WPtNi₂ (I-4m2, no. 119), (100) facet, 5.5 Å film by r²SCAN → D(E) averaged from about 0.2 eV below to about 0.2 eV above E_F 0.967 states/eV per atom
Ba₂Ir₃O₈ (C2/m, no. 12), (110) facet, 5.6 Å film by LDA → D(E) averaged from about 0.2 eV below to about 0.2 eV above E_F 0.509 states/eV per atom
CuTiGe (I4/mmm), (100) surface, 10.8 Å film by LDA → D(E) averaged from about 0.2 eV below to about 0.2 eV above E_F 0.590 states/eV per atom
Pt₃S₂Se₂Te₂ (Cm, no. 8), (010) facet, 5.8 Å film by r²SCAN → D(E) averaged from about 0.2 eV below to about 0.2 eV above E_F 0.351 states/eV per atom
ScPd₅Zn₄ (P4/mmm, no. 123) by HISS → D(E) averaged from about 0.2 eV below to about 0.2 eV above E_F 0.258 states/eV per atom
CaLaZn (I4mm), (110) surface, 12.7 Å film by r2SCAN+SOC → D(E) averaged from about 0.2 eV below to about 0.2 eV above E_F 0.953 states/eV per atom
V2Mo2Al3 (R-3m), (0001) surface, 12.3 Å film by HSE06 → D(E) averaged from about 0.2 eV below to about 0.2 eV above E_F 0.506 states/eV per atom
Fe5PtPdNi3 (Amm2), (010) surface, 5.4 Å film by HSE06 → D(E) averaged from about 0.2 eV below to about 0.2 eV above E_F 0.267 states/eV per atom, largest on-site spin moment 3.535 μ_B
Pt₅NiGeSi₂ (Amm2, no. 38), (010) facet, 17.3 Å film by PBEsol → D(E) averaged from about 0.2 eV below to about 0.2 eV above E_F 0.286 states/eV per atom
SrPd₂GaSn (P4/nmm, no. 129), (100) facet, 6.9 Å film by r²SCAN → D(E) averaged from about 0.2 eV below to about 0.2 eV above E_F 0.604 states/eV per atom
WSb₂S (C2/m, no. 12), (110) facet, 9.4 Å film by r²SCAN → D(E) averaged from about 0.2 eV below to about 0.2 eV above E_F 0.363 states/eV per atom
Mn₂Fe₃Pd₃Ni₂ (P4mm, no. 99), (110) facet, 5.7 Å film by r²SCAN (remark: not the ground state) → D(E) averaged from about 0.2 eV below to about 0.2 eV above E_F 0.521 states/eV per atom, largest on-site spin moment 4.469 μ_B
Pr₂Fe₂O₃Se₂ (I4/mmm, no. 139), (100) facet, 3.9 Å film by PBEsol+SOC (remark: doubtful: differences from other cells or methods may come from unequal k-meshes, smearings or other settings) → D(E) averaged from about 0.2 eV below to about 0.2 eV above E_F 1.677 states/eV per atom, max. abs. orbital moment on a single atom 1.538 μ_B
Sr2PdIn2, (001) film, about 11 Å thick (on the ordered crystal's own axes), with Sn for the outermost In by PBEsol → D(E) averaged from about 0.2 eV below to about 0.2 eV above E_F 0.537 states/eV per atom
Zr₂Pt₃Si₄ (Cmce, no. 64), (110) facet, 10.1 Å film by mBEEF → D(E) averaged from about 0.2 eV below to about 0.2 eV above E_F 0.321 states/eV per atom
Mg3Ir2PtIn3 (P-62m), (10-10) surface, 19.7 Å film by TM → D(E) averaged from about 0.2 eV below to about 0.2 eV above E_F 0.418 states/eV per atom
Ru₂CuAl₃ (P4/mmm, no. 123), (101) facet, 11.4 Å film by PBEsol → D(E) averaged from about 0.2 eV below to about 0.2 eV above E_F 0.466 states/eV per atom
SrAg₂Bi₂ (P4/nmm, no. 129) by PBEsol → D(E) averaged from about 0.2 eV below to about 0.2 eV above E_F 0.268 states/eV per atom
A15 molybdenum by LDA → D(E) averaged from about 0.2 eV below to about 0.2 eV above E_F 0.586 states/eV per atom
InAu₂Sb (R-3m, no. 166), (11-20) facet, 10.4 Å film by PBEsol+D3 (remark: doubtful: the cell's symmetry or starting geometry may have kept it from a lower structure) → D(E) averaged from about 0.2 eV below to about 0.2 eV above E_F 0.531 states/eV per atom
ordered W₀.₅Mo₀.₅Pt₂ (P4/mmm, no. 123) by SCAN+rVV10 → D(E) averaged from about 0.2 eV below to about 0.2 eV above E_F 0.605 states/eV per atom
ZrTa2C3 (C2/c), (010) surface, 9.6 Å film by PBEsol → D(E) averaged from about 0.2 eV below to about 0.2 eV above E_F 0.378 states/eV per atom
Zr₂CoGa (P2₁/m, no. 11) by PBEsol → D(E) averaged from about 0.2 eV below to about 0.2 eV above E_F 0.818 states/eV per atom
La₆Co₂N (C2/m, no. 12), (110) facet, 3.7 Å film by HSE06 → D(E) averaged from about 0.2 eV below to about 0.2 eV above E_F 0.728 states/eV per atom
Ti₂ZnAl₃ (P6₃/mmc, no. 194), (10-10) facet, 8.9 Å film by r2SCAN+rVV10 → D(E) averaged from about 0.2 eV below to about 0.2 eV above E_F 0.796 states/eV per atom
V₂Pt₃Zn (P4/mmm, no. 123), (110) facet, 5.8 Å film by BLYP → D(E) averaged from about 0.2 eV below to about 0.2 eV above E_F 0.879 states/eV per atom
AuCuSn₃ (P-1, no. 2) by HSE06 → D(E) averaged from about 0.2 eV below to about 0.2 eV above E_F 0.361 states/eV per atom
CrAl₃, (0001) thin film, about 9 Å thick, with Zn for the outermost Al by r²SCAN → D(E) averaged from about 0.2 eV below to about 0.2 eV above E_F 0.379 states/eV per atom, spin polarization near the Fermi level 23.77 %, largest on-site spin moment 3.876 μ_B
CaRh2Ge2 (I4/mmm), (100) surface, 6.2 Å film by r2SCAN+rVV10 → D(E) averaged from about 0.2 eV below to about 0.2 eV above E_F 0.554 states/eV per atom
rhombohedral trinickel diselenide by r2SCAN+rVV10 → D(E) averaged from about 0.2 eV below to about 0.2 eV above E_F 0.410 states/eV per atom
Ti₃Ru₂Pt (P4/mmm, no. 123), (110) facet, 6.6 Å film by r2SCAN+SOC → D(E) averaged from about 0.2 eV below to about 0.2 eV above E_F 0.586 states/eV per atom
Hf₅Se₄ (I4/m, no. 87), (110) facet, 21.9 Å film by r²SCAN → D(E) averaged from about 0.2 eV below to about 0.2 eV above E_F 0.469 states/eV per atom